Within r2SCAN meta-GGA, vanadium dissolved at low concentration in Ti₂Hf₂N₃ (C2/m) is found to have a heat of solution of V of 0.33 eV, a heat of solution of V at saturation of 0.60 eV and a change of volume by one atom of V of -1.9 Å³.
Vanadium dissolved at low concentration in Co₄Fe₃Ge₂ (P3̄m1) was studied in r2SCAN meta-GGA, where its heat of solution of V equals -0.38 eV, its heat of solution of V at saturation equals 0.36 eV and its change of volume by one atom of V equals 3.0 Å³.
Within GGA-PBEsol, vanadium dissolved at low concentration in Zr₂YN₃ (I4/mmm) is found to have a heat of solution of V of -0.69 eV, a heat of solution of V at saturation of 1.03 eV and a change of volume by one atom of V of -10.3 Å³.
A dilute V solute in TaNb2W2 (Cmcm) was studied in r2SCAN meta-GGA, where its heat of solution of V equals -0.08 eV, its heat of solution of V at saturation equals 0.15 eV and its change of volume by one atom of V equals -0.7 Å³.
A dilute V solute in ScHf2N2 (Immm) was studied in r2SCAN meta-GGA, where its heat of solution of V equals 0.78 eV, its heat of solution of V at saturation equals 0.88 eV and its change of volume by one atom of V equals -4.9 Å³.
Within r2SCAN meta-GGA, vanadium dissolved at low concentration in Co₈Mn (I4/mmm) is found to have a heat of solution of V of -0.22 eV, a heat of solution of V at saturation of 0.18 eV and a change of volume by one atom of V of -0.5 Å³.
Within r2SCAN meta-GGA, vanadium dissolved at low concentration in ordered W₀.₇₅Mo₀.₂₅ (Fm3̄m) is found to have a heat of solution of V of -0.54 eV, a heat of solution of V at saturation of -0.06 eV and a change of volume by one atom of V of -2.6 Å³.
Within r2SCAN meta-GGA, vanadium dissolved at low concentration in Ru₃Si (P4/mmm) is found to have a heat of solution of V of -1.29 eV, a heat of solution of V at saturation of -0.04 eV and a change of volume by one atom of V of -0.5 Å³.